| Formula | Space group | Case | Method | Average nearest-neighbor distance [Å] | Geometric slab thickness excluding atomic radii [Å] | Minimum nearest-neighbour distance [Å] |
|---|---|---|---|---|---|---|
| trigonal AgInSn | P3m1 | (11-20) face, 5.1 Å thick film | DFT (PBE) | 2.930 | 3.686 | 2.782 |
| orthorhombic NaAu2CdGe2 | Imm2 | (100) face, 8.6 Å thick film | DFT (PBE) | 2.707 | 6.774 | 2.548 |
| delafossite PtCoO2 | - | (11-20) face, 4.2 Å thick film | DFT (PBEsol) | 1.864 | 2.779 | 1.826 |
| trigonal LuF3 (lutetium fluoride) | P-3m1 | (11-20) face, 3.9 Å thick film | DFT (r2SCAN) | 2.143 | 2.674 | 2.141 |